Within r2SCAN, InGaSe2 [R3m] (gap: HSE06, wavelength: 821, thickness: 500) is found to have a calculated Kane energy of the transition across the least direct gap of 2.19 eV.